Simulation summary

zircon-type HfSiO4, defect pair of B substituting for Si and a vacancy on the O sublattice (B_Si–V_O), charge +2, spin 1/2, about Cs symmetry, nucleus: O with 1 B at 1.41 Å and 1 Hf at 2.25 Å, with the most spin by r2SCAN on HSE06 geometries (remark: in a test radical the isotropic part was over 25% off the all-electron value) → ¹⁷O Fermi contact term -81.4 MHz, axial component of the ¹⁷O hyperfine tensor, (A∥ − A_iso)/2 -98.2 MHz
a single Pt adatom at a close-packed step of Rh(100) by r2SCAN+rVV10 (remark: this method missed its lab check on barriers; the program warned about an electronic state; the slab's magnetism may be an artefact) → diffusion barrier for hops on the terrace above the step 1.046 eV, hop barrier for an adatom attached at the step's foot, moving along the step 0.675 eV, step-edge crossing barrier for a downward hop, referenced to the adatom at the upper edge 1.287 eV, saddle-point energy for hopping down the step relative to the terrace-diffusion saddle point 0.300 eV, E_a for step descent by exchange (initial state at the upper step edge) 1.150 eV, saddle-point energy for step descent by exchange relative to the terrace-diffusion saddle point 0.163 eV
added nitrogen atom in amorphous TaC, in one cell, at the highest saddle of the easiest endless path, with nearby atoms C 1.35, Ta 2.01, Ta 2.06 Å away by DFT (r2SCAN) (remark: a learned potential made the glass) → N imaginary frequency, lowest of 3 modes, frozen-host approximation 162 cm-1, N vibrational frequency (host atoms fixed, middle of three modes) 679 cm-1, ν_max of the three N modes (host fixed) 958 cm-1
migration of Al atoms along the symmetric Σ7 [-111] tilt grain boundary on the (321) plane in fcc Cu by DFT (PBEsol) (remark: the same calculation in r2SCAN missed its lab check) → migration barrier of the Al_Cu–V_Cu complex in the [-111] direction 0.85 eV, migration barrier of the Al_Cu–V_Cu complex in the [1-45] direction 0.85 eV, E_m^[-111] (Al interstitial/interstitialcy) 1.01 eV, E_m^[1-45] (Al interstitial/interstitialcy) 1.01 eV